First-principles data

ruthenium iridium silicide (RuIr₃Si₂) (space group #26), Ni_{Si} center (10-fold site), 25% Ni doping | DFT-PBEsol | N(E) within ~0.4 eV of E_F: 0.802 states/eV per atom
Sr-La-Y-Co compound SrLaY₂Co (space group #10) | DFT-r2SCAN | N(E) within ~0.4 eV of E_F: 1.084 states/eV per atom